Calculated properties

r²SCAN run on non-crystalline In–Ga–Zn oxide with [In]:[Ga]:[Zn] = 3:1:1, O atom (bonded to 2 In, 1 Ga and 1 Zn; to 2 In and 1 Ga without the defect; 3.63 Å from the defect) at interstitial H (charge -1; as a hydroxyl; nearest metals Zn at 2.4 Å, Zn at 2.7 Å, In at 2.7 Å, In at 2.9 Å and In at 2.9 Å) (remark: not checked against measurements; a learned potential made the glass; metals trap two of the electrons, and in HSE06 such forms are almost never as stable as charge +1; includes a lasting rearrangement of the glass; without the cell's charged background, about 0.2 eV higher per unit of positive charge; with the core hole its sign may differ) finished: O 1s binding energy shift in the initial-state approximation, relative to the O mean in the pristine film = 0.16 eV, initial-state O 1s core-level shift (CLS) from the same atom's binding energy in the pristine structure = 0.33 eV
rev-vdW-DF2//r2SCAN+rVV10 run on (101) surface of α-cristobalite SiO2 with a single-silanol density of 4.9 nm⁻², etch step (*O)TiF3 + HF(g) + H2O(g) → *OH + H2O(g) + TiF4(g) (HF breaking the last Ti-O back bond, with H2O as the proton's relay; once the site has reacted with 2 HF; Ti in place of the reacting Si atom; the site also has a dative bond to *OH), supercell cross-section 1.63 nm² (remark: not checked against measurements) finished: energy change on co-adsorbing the two unreacted molecules (negative means bound) = -1.40 eV
HSE06 on r2SCAN geometries run on single interstitial Sn atom in a-Zr2Al2O7, q = +2, cell-to-cell mean (remark: not checked against measurements; a learned potential made the glass; a lower path may be missing) finished: energy barrier to migrate 10 Å from the most stable site = 4.17 eV
PBEsol on HSE06 geometries run on Al2O3 on InGaZnO4 (both amorphous), W on Ga's site with added F (charge +2; at the interface; nearest its centre are O at 1.7 Å, F at 1.7 Å and W at 1.7 Å) in a stack (remark: atoms' shifts narrowly missed their lab check; one small model of the interface; includes a wider rearrangement of the stack; atoms move off their sites) finished: defect-induced initial-state ΔE_B(Al 2p) for one atom at a distance of 3.5 Å from the defect center = 0.32 eV, defect-induced initial-state ΔE_B(O 1s) for one atom at a distance of 3.6 Å from the defect center = 0.74 eV, initial-state ΔBE(O 1s) due to the defect (single atom, lower ΔBE of 2 site types 3.8 Å from defect center) = 0.42 eV, defect-induced O 1s XPS binding energy shift in the initial-state approximation for the one atom of the higher-valued of 2 types located 3.8 Å from the center of the defect = 0.48 eV, defect-induced initial-state ΔE_B(O 1s) for one atom at a distance of 4.1 Å from the defect center = 0.35 eV
r²SCAN run on SiC (space group F-43m), in biaxial tension in (111), equal strains in the plane, free along its normal (remark: not checked against measurements) finished: biaxial σ_ideal (true stress, first peak) = 47.8 GPa, biaxial ε_eng at σ_peak = 20 %, theoretical strength as a fraction of the biaxial elastic modulus = 0.077
HSE06 ΔSCF run on SiO2 on Si0.75Ge0.25(110) pseudomorphic to Si, Si atom (bonded to 3 Si at 2.35 to 2.37 Å; 0.0 Å from the defect's centre; 0.6 Å into the Si0.75Ge0.25 from the interface) at a Si dangling bond (backed by three Si, a centre of the Pb family) (charge -1; 0.6 Å into the Si0.75Ge0.25 from the interface) in a stack (remark: atoms' shifts narrowly missed their lab check; one small model of the interface; the frozen core made Si's shifts 12% too large in test molecules) finished: Si 2p binding energy shift with respect to the same atom without the defect = -1.55 eV
LAK on r2SCAN+rVV10 geometries run on 2H-WS2 (P63/mmc) with Ru on 4.17% of the W sites (7.7×10²⁰ cm⁻³), bulk layered crystal, periodic array of neutral dopants, at the undoped r2SCAN+rVV10 lattice, site symmetry mm2, no spin-orbit coupling (remark: not checked against measurements; another form is close in energy, and other methods may prefer it; the valence band edge is ill-defined) finished: calculated second in-gap impurity band from the bottom, centroid E − E_VBM = 1.06 eV, calculated lower edge of the second-lowest in-gap impurity band relative to the valence band maximum = 0.80 eV, calculated upper edge of the second-lowest in-gap impurity band relative to the VBM = 1.23 eV, filling of the second-lowest impurity band in the gap = 0.0 %, Ru site projection of the second-lowest in-gap defect band = 31 %, Ru neighbor projection of the second-lowest in-gap impurity band = 22 %
r²SCAN run on O vacancy filled by one H in amorphous In-Sn-Zn oxide, In:Sn:Zn atomic ratio 3:1:2, avg. over sites (remark: a learned potential made the glass; not checked against measurements; only 6 of 12 sites gave a value; in r2SCAN it would probably ionise first at some sites) finished: minimum single-hop migration barrier of H among metal sites, q = +1 = 1.27 eV
rev-vdW-DF2 run on bare Rh(111) surface, ordered monolayer of the carboxylic acid C3H6O2 (R-COOH → RCOO* + ½ H2, R = ethyl), molecular coverage 5.36 nm⁻², 1 per periodic cell (remark: not checked against measurements) finished: grafting energy per molecule from the vapour onto the ungrafted surface (favourable when negative) = -1.00 eV, SAM formation energy per area vs the unfunctionalized surface and gas-phase precursor (favorable when negative) = -5.4 eV/nm², work function of the bare surface = 5.46 eV
r2SCAN+rVV10 run on clean β2(2×4) reconstruction of GaAs(001), neutral Se atom on As's site, periodic surface cell, 2.55 nm² (remark: includes a rearrangement of the surface; the reference has a trapped carrier, so it depends on that one's depth) finished: mean length of the Se atom's bonds to the host (in the third atomic layer (a fourfold site)) = 2.52 Å, mean length of the Se atom's bonds to the host (in the third atomic layer (a threefold site next to one anion)) = 2.37 Å
HSE run on B3 aluminum arsenide, Mo_Al defect finished: full width at half maximum of the emission band at 300 K for hole capture at charge 0 = 0.29 eV
HSE06 on r2SCAN+rVV10 geometries run on wurtzite GaN co-doped with Be (8.33% of cation sites) and Ti (8.33% of cation sites), stress-free, Ga40Be4Ti4N48 SQS supercell, one configuration (remark: this method missed its lab check) finished: calculated bandgap (counting any defect levels) = 2.93 eV
LAK on r2SCAN geometries run on non-crystalline In–Ga–Zn oxide with [In]:[Ga]:[Zn] = 2:3:1, O atom (bonded to 3 Ga at 1.86 to 1.90 Å), undefected host, quenched structure no. 8 (remark: such values missed their lab check; a learned potential made the glass) finished: ¹⁷O quadrupolar coupling constant C_Q = 5.60 MHz
r2SCAN on HSE06 geometries run on baddeleyite-type hafnia, O_i–Zr_Hf center, charge -1, spin 1/2, about C1 symmetry, nucleus: O with 3 Hf at 2.05 to 2.10 Å, 4.44 Å from the atom with the most spin (remark: this charge is never the stable one) finished: nuclear quadrupole coupling constant of ¹⁷O = -0.68 MHz, spin-up minus spin-down electron count in the atom's Voronoi cell = 0.021 electrons
HSE run on ordered In0.25Al0.75P (space group P-43m, cubic), Sb_Al defect, ordered alloy finished: highest stable charge q = 2 e
r2SCAN+rVV10 run on adsorbed Zn monomer on TiN(111) precovered with one monolayer of F in the positions of the next N atoms (remark: this method missed its lab check on barriers; a barrier under about 0.01 eV isn't resolved; an idealized termination) finished: E_d (hopping, easiest direction) = 0.002 eV